Task: estimate the rev-vdW-DF2//r²SCAN+rVV10 result for the reaction [C5H4N]* + MoO2Cl2 → Cl* + [C5H4N]MoO2Cl* at a full inhibitor layer of pyridine (bound by pyridine → C5H4N* + H*; 3.8 per nm²) on bare (001) face of TiSi2 in the C54 structure (Strukturbericht notation) (1.57 nm² supercell) (remark: not checked against measurements; from a constrained structure, not a true saddle; the adsorbed precursor is ionized, so this holds only at about one per cell; the slab has a lower form).
Answer: transition-state energy relative to the adsorbed state 1.07 eV

Q: What does optB88-vdW//r²SCAN+rVV10 give for the reaction OH* + Hacac → acac* + H2O (Hacac = acetylacetone (enol)) on O-terminated TiN(111) with 1 ML O on the sites of the next N layer and H on 1/3 of the O atoms (0.93 nm² supercell) (remark: r2SCAN+rVV10 missed its lab check on barriers; a higher saddle may lie on the way)?
A: The transition-state energy relative to the adsorbed state is 2.98 eV and the transition-state energy referenced to the reactants at infinite separation is 1.83 eV.

Task: estimate the rev-vdW-DF2//r²SCAN+rVV10 result for the reaction SiHCl3(g) → SiCl3* + H* (dissociative adsorption) at neighbouring atoms of two dimers in one row (bare Ge and bare Ge) on clean (001) surface of silicon with 2×1 periodicity (2.36 nm² surface cell) (remark: r2SCAN+rVV10 missed its lab check on barriers; a state with two lone dangling bonds may have a lower, spin-polarized form).
Answer: forward reaction barrier from the adsorbed state 0.46 eV, apparent barrier referenced to separated reactants 0.04 eV, activation energy for the back reaction 1.32 eV and max(Ej − Ei) over all states i and later states j of the reaction path 0.46 eV

Task: estimate the rev-vdW-DF2//r²SCAN+rVV10 result for the etch step (*NH)3SiF + HCl(g) → (*NH)2SiClF + *NH2 (HCl breaking the Si-N back bond; NH in place of three of the site's O neighbours) on α-cristobalite SiO2(101) with 4.9 single Si-OH groups per nm² (1.63 nm² surface cell) (remark: r2SCAN+rVV10 missed its lab check on barriers; a higher saddle may lie on the way; the saddle covers only a later part of the step).
Answer: intrinsic barrier from the adsorbed state 0.69 eV, energy of the TS referenced to the separated reactants 0.23 eV and largest cumulative energy rise between any state and a later one on the reaction pathway 0.72 eV

Task: estimate the rev-vdW-DF2//r²SCAN+rVV10 result for the reaction PhPO3H2 → C6H6O3P* + H* (by C-H scission; PhPO3H2 = phenylphosphonic acid) on clean Cu(111) surface (0.88 nm² supercell) (remark: r2SCAN+rVV10 missed its lab check on barriers).
Answer: transition-state energy relative to the adsorbed state 1.80 eV and transition-state energy referenced to the reactants at infinite separation 0.73 eV

Q: What does HSE06-D3(BJ)//r²SCAN+rVV10 give for the reaction AsH3(g) → AsH2* + H* (dissociative adsorption; AsH2 goes to the In atom and H to the P atom) at two top atoms that surface each other across a trough (bare In and bare P) on clean (110)-oriented InP surface (1.47 nm² supercell) (remark: r2SCAN+rVV10 missed its lab check on barriers)?
A: The barrier height ΔE‡ referenced to the adsorbed reactant state is 0.32 eV, the E(TS) − E(separated reactants) is -0.48 eV and the backward energy barrier is 0.42 eV.

Q: What does r²SCAN+rVV10 give for the reaction WF5* → WF4* + F* (further dissociation; following WF6 → WF5* + F*; the grafted W is bonded to three Ru of the surface) on Ru(0001) clean surface (1.01 nm² surface cell) (remark: not checked against measurements)?
A: The energy barrier is 0.22 eV, the activation energy for the back reaction is 0.39 eV and the max(Ej − Ei) over all states i and later states j of the reaction path is 0.22 eV.

Q: What does RPBE//r²SCAN+rVV10 give for the reaction SiH2Cl2(g) + H* → SiH2Cl* + HCl(g) (exchange with a surface group; the two bonds swap partners) at a surface Ge atom on hydrogen-passivated germanium (111) surface (1.25 nm² surface cell) (remark: not checked against measurements)?
A: The forward reaction barrier from the adsorbed state is 2.15 eV, the apparent barrier referenced to separated reactants is 2.34 eV, the reverse barrier height with respect to the products in their adsorbed state is 1.58 eV and the energetic span δE, max(Ej − Ei) with state j after state i, desorption included is 2.34 eV.